* TiCoAs (210) surface in Pnma: RPBE RPBE adsorption energy of H -0.62 eV
* ThCoSn (210) surface in Pnma: RPBE RPBE adsorption energy of H -0.48 eV, RPBE adsorption energy of O -2.04 eV, RPBE adsorption energy difference E$_{ads}$(H) − E$_{ads}$(O) 1.56 eV
* Tm$_{2}$Cu$_{2}$In (201) surface in P4/mbm: RPBE RPBE adsorption energy of H -0.61 eV, RPBE adsorption energy of CH$_{3}$ 0.44 eV, ΔE_H* − ΔE_CH$_{3}$* from RPBE -1.05 eV
* MnP-type FeP in Pnma, (011) surface: RPBE RPBE adsorption energy of H -0.15 eV
* YPtIn (11$\bar{2}$1) surface in P$\bar{6}$2m: RPBE RPBE adsorption energy of H -0.38 eV
* Ni$_{2}$B (211) surface in I4/mcm: RPBE RPBE adsorption energy of H -0.41 eV, RPBE adsorption energy of CH$_{3}$ 0.59 eV, ΔE_H* − ΔE_CH$_{3}$* from RPBE -1.01 eV
* RhPdSi2 in P21/m, (012) surface: RPBE RPBE adsorption energy of H -0.59 eV, RPBE adsorption energy of CO -0.81 eV, ΔE_H* − ΔE_CO* from RPBE 0.22 eV
* RhZnGa (013) surface in Pnma: RPBE RPBE adsorption energy of H -0.07 eV
* NpAs (100) surface in Fm$\bar{3}$m: RPBE RPBE adsorption energy of H 0.86 eV, RPBE adsorption energy of CO -0.85 eV, ΔE_H* − ΔE_CO* from RPBE 1.71 eV
* RhPtGe$_{2}$ (100) surface in P2$_{1}$/c: RPBE RPBE adsorption energy of H -0.08 eV, RPBE adsorption energy of CO -0.44 eV, ΔE_H* − ΔE_CO* from RPBE 0.36 eV
* ZrCuGeAs (112) surface in P4/nmm: RPBE RPBE adsorption energy of H -0.45 eV, RPBE adsorption energy of N 0.03 eV, RPBE adsorption energy difference E$_{ads}$(H) − E$_{ads}$(N) -0.48 eV
* HoNi₄Sb₂ (210) in No. 136: RPBE RPBE adsorption energy of H -0.47 eV, RPBE adsorption energy of CH$_{3}$ 0.54 eV, ΔE_H* − ΔE_CH$_{3}$* from RPBE -1.02 eV